DFT results

With PBEsol, we obtain for MgB2C2 (space group Pnnm, #58) a volume of 9.2 Å³ per atom. Calculations on Ta replacing Mo (Ta_Mo) (site 3 of 3) in a sheet of ordered W0.4Mo0.6Se2 (11.1% Ta substitution) with HSE06 (remark: doubtful) yield a work function of 5.67 eV. With HSE06, we obtain for the (10-10) surface of LaNiAl4Ge2 (space group R-3m, #166) (film thickness 3.6 Å) a work function of 4.28 eV. Calculations on Hg replacing Ga (Hg_Ga) in Ti4GaC2S (space group P-6m2, #187) (substitution level 1/4) with PBEsol yield a density of states within about 0.4 eV of the Fermi level of 0.367 states/eV per atom. With r2SCAN, we obtain for the (100) surface of Gd2Pd2In (space group P4/mbm) (3.8 Å film) a work function of 3.05 eV. Calculations on SrCd6Zn2Ag2 (space group Amm2) with HSE06 yield a formation energy of -0.12 eV per atom. Calculations on a (100) film of Rh2Ge (about 11 Å thick, with gold in place of the outermost rhodium) with r2SCAN yield a work function of 4.51 eV. With PBEsol, we obtain for the (110) surface of Pt5Au4 (space group I4/mmm, #139) (film thickness 12.0 Å) a density of states within about 0.2 eV of the Fermi level of 1.007 states/eV per atom. With r2SCAN, we obtain for a neutral Ge vacancy (4-fold site) in Ge2SiC (space group R3m) (28-atom cell) a mean outward shift of the defect site's first shell of neighbours of -0.354 Å and a largest shift of a host atom of 0.440 Å. Calculations on Zn replacing Ga (Zn_Ga) (site 1 of 3) in Ga3Al4N7 (space group Cm, #8) (substitution level 1/6) with vdW-DF2 (remark: doubtful: it includes the strain energy of another functional's geometry) yield a substitution energy of 1.80 eV. With HSE06, we obtain for the neutral Ta vacancy (Vac_Ta) in TaV2Si6 (space group C222, #21) (supercell size: 36 atoms, reference: pure elements) (remark: doubtful: it includes the strain energy of another functional's geometry) a formation energy of 3.75 eV. With r2SCAN, we obtain for ordered Ta0.5Nb1.5O5 (space group Pm, #6) an energy of mixing from Ta2O5 and Nb2O5 in the Pbam structure of 0.740 meV/atom. Calculations on the (11-20) surface of Hf2ZrC2N (space group P3m1, #156) (film thickness 9.8 Å) with HSE06 (remark: doubtful: it includes the strain energy of another functional's geometry) yield a surface energy of 3.62 J/m². With HSE06, we obtain for Al replacing Hg (Al_Hg) in Cd2HgS2Se (space group Cmc2_1, #36) (substitution level 1/6) a calculated widest gap near the Fermi level of 1.364 eV and a calculated gap between filled and empty levels of 0.000 eV. With HSE06, we obtain for CoPd2PtNi8B4 (space group Cm) a density of states within about 0.4 eV of the Fermi level of 0.352 states/eV per atom, a spin polarisation near the Fermi level of -15.63 % and a largest spin moment on one atom of 2.356 μB. With r2SCAN, we obtain for the (100) surface of Pd3Cu7 (space group C2/m, #12) (film thickness 12.9 Å) a surface energy of 1.79 J/m². With PET-OMat-S (machine-learned potential), we obtain for the (110) surface of plutonium monobismuthide (PuBi) (space group Fm-3m, #225) (film thickness 8.9 Å) (remark: not the ground state) a surface energy of 0.77 J/m². Calculations on Pb substituting for Co in Co3Si (space group P63/mmc) (1 in 18) with r2SCAN yield a density of states within about 0.4 eV of the Fermi level of 1.076 states/eV per atom. With SevenNet-l3i5 (machine-learned potential), we obtain for a neutral Sr-on-Ti antisite defect (Sr_Ti) in Sr2TiTaO6 (space group Fm-3m, #225) (supercell size: 40 atoms, reference: pure elements) a formation energy of 4.63 eV. With r2SCAN+rVV10, we obtain for the neutral B vacancy (V_B) (site 1 of 2) in MnCoB2 (space group Pmc2_1, #26) (supercell size: 32 atoms) a density of states within about 0.4 eV of the Fermi level of 0.468 states/eV per atom, a spin polarisation near the Fermi level of -34.72 %, a net spin moment of the cell of 22.61 μB and a largest spin moment on one atom of 2.815 μB. Calculations on As replacing S (As_S) (site 1 of 3) in WSn3S5Se3 (space group Cm, #8) (substitution level 1/10) with HSE06 yield a density of states within about 0.4 eV of the Fermi level of 0.160 states/eV per atom. With PBEsol, we obtain for Ge substituting for Al in Co2FeAl (space group Fm-3m) (1 in 8) a net spin moment of the cell of 40.35 μB and a largest spin moment on one atom of 2.761 μB. Calculations on NbWMo6 (space group P4/mmm) with LDA yield a density of states within about 0.4 eV of the Fermi level of 0.535 states/eV per atom. Calculations on SrCO3 (space group Imm2) with DD-PBE0 yield a calculated widest gap near the Fermi level of 8.494 eV and a calculated gap between filled and empty levels of 8.494 eV.